Computed values

Formula & Space group & System & Theory & Remark & CBM effective mass [m_0] \\
\hline
c-ZrO2 & - & - & PBEsol & - & 0.76 \\
Pb4Zr2Sb2O13 & Imm2 & - & rSCAN & - & 0.37 \\
Ca2BiVO6 & I4/m & - & LDA & doubtful & 2.16 \\
Al2Ge4O11 & P-1 & +1% uniaxial strain along [010], other dimensions held & r2SCAN+D3(BJ) & - & 0.44 \\
La2ScAlO6 & R-3 & +1.6% biaxial strain in the (0001) plane, other dimensions held & SCAN & - & 2.34 \\
cubic perovskite LaGaO3 & - & - & optB88-vdW & - & 0.30 \\
LiNbS3 & R-3 & -0.75% uniaxial strain along [1-100] & WC & doubtful & 0.81 \\
Al5InWO12 & P1 & +1% biaxial strain in the (001) plane, other dimensions held & PBEsol & - & 2.81 \\